Computed values

amorphous 1:1:2 indium-gallium-zinc oxide, hydroxyl's H at interstitial H (charge -1; with two electrons trapped on metals); LAK on r2SCAN geometries (remark: such values missed their lab check, which had only other elements; a learned potential made the glass; some sites may ionize in a larger cell; some sites aren't minima in HSE06; most sites include a lasting rearrangement of the glass; most sites are probably less stable than at charge +1); size of the quadrupole coupling C_Q of ²H (mean over 21 sites): 0.246 MHz; size of the quadrupole coupling C_Q of ²H (lowest of 21 sites): 0.123 MHz; size of the quadrupole coupling C_Q of ²H (highest of 21 sites): 0.304 MHz; scatter (1σ) of the size of the quadrupole coupling C_Q of ²H (over 21 sites): 0.051 MHz; size of the quadrupole coupling C_Q of ²H (mean over the 4 sites where its O is bonded to 1 In, 1 Ga and 1 Zn): 0.214 MHz; size of the quadrupole coupling C_Q of ²H (mean over the 9 sites where its O is bonded to 1 In and 2 Zn): 0.251 MHz